{"formula": "the aqueous cleavage of the Ge-Ge bond of Ge(GeH3)F2-GeH3 (a cluster model of germanium) by HF2⁻", "case": "3 further explicit waters, etchant at 1 mol/L, associative path", "xc": "ωB97M-V/SMD//B3LYP-D4", "remark": "this method missed its lab check; no saddle was found, so a constrained structure stands in for it", "Gibbs energy of the first transition state relative to the separated reactants (Ge-F forms and H transfer, 25 °C) [kJ/mol]": 36.9}
{"formula": "HF2⁻ attack on a GeH2(OH)-SnH3 cluster representing GeSn with Ge–Sn bond rupture in aqueous medium", "case": "microsolvated by 3 additional H2O, c(etchant) = 1 mol/L, direct path without an adduct", "xc": "ωB97M-V/SMD//B3LYP-D4", "remark": "this method missed its lab check; no saddle was found, so a constrained structure stands in for it", "Gibbs energy of the first transition state relative to the separated reactants (Ge-F forms and Ge-Sn breaks, 25 °C) [kJ/mol]": 99.5}